Computed values

O-site N dopant in low-density a-InGaZnO4 (5.24 g/cc), charge -1, as a nitride ion, with N bonded to Ga at 1.83 Å, Ga at 1.88 Å, Zn at 1.93 Å, Zn at 2.03 Å
functional: DFT (r2SCAN)
remark: a learned potential made the glass
harmonic frequency of the defect's highest localized mode with the host clamped: 784 cm⁻¹
QTAIM charge of that N atom: -1.61 e